DFT results

MgZr$_{2}$Hg$_{3}$ in P4/mmm was studied in r2SCAN, where its shear modulus equals 32 GPa and its Young's modulus equals 85 GPa.

B2 YbMg was studied in r2SCAN, where its shear modulus equals 17 GPa and its Young's modulus equals 42 GPa.

Ba$_{2}$Zn$_{2}$Pt$_{2}$F$_{3}$ in P4/nmm was studied in r2SCAN, where its shear modulus equals 26 GPa and its Young's modulus equals 69 GPa.

ScCoSi in Pnma was studied in r2SCAN, where its shear modulus equals 89.9 GPa.

Co$_{2}$AlGeSi in P3m1 was studied in r2SCAN, where its shear modulus equals 94 GPa and its Young's modulus equals 239 GPa.

MoRe$_{2}$S$_{4}$ in P$\bar{1}$ was studied in r2SCAN, where its shear modulus equals 39.8 GPa and its Young's modulus equals 96.8 GPa.

V$_{2}$Si in Pnma was studied in r2SCAN, where its shear modulus equals 115 GPa and its Young's modulus equals 290 GPa.

LaZrAs in I4/mmm (without spin polarization) was studied in r2SCAN, where its shear modulus equals 33 GPa and its Young's modulus equals 86 GPa.

Within r2SCAN+rVV10, Eu$_{2}$I$_{3}$Br in P2$_{1}$/m is found to have a shear modulus of 13 GPa and a Young's modulus of 34 GPa.

Within PBE, Nd$_{2}$Co$_{2}$SiC in Immm is found to have a shear modulus of 37 GPa and a Young's modulus of 100 GPa.

Within PBE, pyrite-type OsSe$_{2}$ is found to have a shear modulus of 106 GPa and a Young's modulus of 261 GPa.

Within PBE, GdRh in Pm-3m is found to have a shear modulus of 28.7 GPa and a Young's modulus of 79 GPa.

Tl$_{2}$PbCr$_{2}$O$_{8}$ in R$\bar{3}$m was studied in r2SCAN+rVV10, where its shear modulus equals 12 GPa and its Young's modulus equals 34 GPa.

NbXeIBr$_{4}$ in P$\bar{1}$ (without spin polarization) was studied in r2SCAN+rVV10, where its shear modulus equals 4 GPa and its Young's modulus equals 10 GPa.

Ba$_{2}$TaO$_{3}$(BO$_{3}$) in Cc was studied in r2SCAN, where its shear modulus equals 45 GPa and its Young's modulus equals 117 GPa.

Within r2SCAN, CsLaNb$_{2}$O$_{7}$ in P4/mmm is found to have a shear modulus of 46 GPa and a Young's modulus of 117 GPa.

EuI2 in Pnma was studied in r2SCAN+rVV10, where its shear modulus equals 10 GPa and its Young's modulus equals 27 GPa.

B1 NaH was studied in PBE, where its shear modulus equals 19 GPa and its Young's modulus equals 46 GPa.

Within r2SCAN+rVV10, LiAuO$_{2}$ in C2/m is found to have a shear modulus of 29 GPa and a Young's modulus of 80 GPa.

Hf$_{4}$B$_{2}$O in P$\bar{3}$m1 was studied in r2SCAN, where its shear modulus equals 78.7 GPa and its Young's modulus equals 207 GPa.

Within r2SCAN, LaGa$_{2}$ in P6/mmm is found to have a shear modulus of 58 GPa and a Young's modulus of 137 GPa.

monoclinic Cu2PtCl6 in C2/m was studied in r2SCAN+rVV10, where its shear modulus equals 8 GPa and its Young's modulus equals 22 GPa.

Within r2SCAN+rVV10, BaIn$_{2}$Te$_{4}$ in Cccm is found to have a shear modulus of 14 GPa and a Young's modulus of 36 GPa.

Within r2SCAN+rVV10, K$_{4}$Hg$_{2}$I$_{3}$Br$_{5}$ in P1 is found to have a shear modulus of 5 GPa and a Young's modulus of 14 GPa.

Within r2SCAN, NbVC$_{2}$ in R$\bar{3}$m (without spin polarization) is found to have a shear modulus of 217 GPa and a Young's modulus of 529 GPa.

Within r2SCAN, Pd$_{4}$BiSb$_{12}$ in Im$\bar{3}$ is found to have a shear modulus of 23 GPa and a Young's modulus of 63 GPa.

Within r2SCAN, CrNiB in Pnma (without spin polarization) is found to have a shear modulus of 145 GPa and a Young's modulus of 375 GPa.

Within r2SCAN+rVV10, NaN$_{3}$ in I4/mcm is found to have a shear modulus of 23 GPa and a Young's modulus of 57 GPa.

Ir$_{5}$Pt$_{4}$Pb in P4/mmm was studied in PBE, where its shear modulus equals 76 GPa and its Young's modulus equals 207 GPa.

Within r2SCAN, LaIr$_{3}$PtBe$_{4}$ in Imm2 (without spin polarization) is found to have a shear modulus of 73.4 GPa and a Young's modulus of 186 GPa.

Y$_{2}$CI in P6$_{3}$/mmc was studied in r2SCAN, where its shear modulus equals 51 GPa and its Young's modulus equals 124 GPa.

Lu$_{2}$CTe in P6$_{3}$/mmc was studied in r2SCAN, where its shear modulus equals 70 GPa and its Young's modulus equals 170 GPa.